c-BN(001) contacted by TiRh3 | r²SCAN with HSE06 band edges (remark: this method failed its lab check) | electron barrier: 3.80 eV | hole barrier: 1.98 eV
cubic Li2Te(111) on orthorhombic Sb2Se3(100) | r²SCAN+rVV10 with HSE06 band edges | valence offset (film less substrate): 0.53 eV | conduction offset (film less substrate): 2.11 eV
cubic CdSe(110) on top of cubic GaN(110) | r²SCAN+rVV10 | work of separation: 1.12 J/m² | shortest distance across: 2.23 Å | interface dipole: 0.00 eV
P4/mmm PdHg(111) on R3m Ga3PO7(11-20) | r²SCAN+rVV10 (remark: this method failed a lab check: work of separation) | work of separation: 1.47 J/m²
tetragonal Pd4S(100) on top of rhombohedral KErS2(10-14) | r²SCAN+rVV10 | shortest distance across: 2.34 Å | interface dipole: 1.23 eV
tetragonal LaOBr(001) on top of cubic RuAl(100) | r²SCAN+rVV10 (remark: this method missed its lab check) | electronic permittivity of the film along the normal: 4.27
Nb(110) on C-ended Ti3AlC(111) (antiperovskite structure) | r²SCAN+rVV10 | work of separation: 5.01 J/m² | work of adhesion (at most twice the metal's surface energy): 4.96 J/m² | contact angle: 0 degrees | spacing: 1.24 Å
chalcopyrite MgGeP2(100) on top of layered hexagonal MgMoN2(10-10) | r²SCAN+rVV10 | work of separation: 1.46 J/m² | shortest distance across: 2.42 Å | interface dipole: 1.65 eV